DFT results

| compound | symmetry | functional | remark | formation energy from the elements [eV atom⁻¹] |
|---|---|---|---|---|
| ZrPd5In | P4/mmm | DFT-LDA | doubtful: it includes the strain energy of another functional's geometry | -0.65 |